Computed values

According to hybrid DFT (HSE06), AgTi₃ (space group P6₃/mmc, no. 194) (remark: doubtful: the cell and its end members may not have kept one structure) has an energy of mixing from Ti and Ag in the P63/mmc structure of 198.0 meV/atom.